Na6Mg3CrSi2O12 (P1) was studied in r²SCAN+U (remark: the magnetic order is undecided), where its maximum on-site magnetic moment equals 1.53 Bohr magnetons, its magnetization equals 0.08 T and its energy gain of the FM state over the most stable alternative spin configuration equals 0.0 meV per magnetic atom.
Within r2SCAN, ThSiO4 (I41/a) is found to have a magnetic moment per atom of 0.00 μB/atom.